First-principles data

1. orthorhombic V$_{5}$Ge (space group Cmmm): SCAN+rVV10 (remark: doubtful: it includes the strain energy of another functional's geometry) formation energy -0.3 eV/atom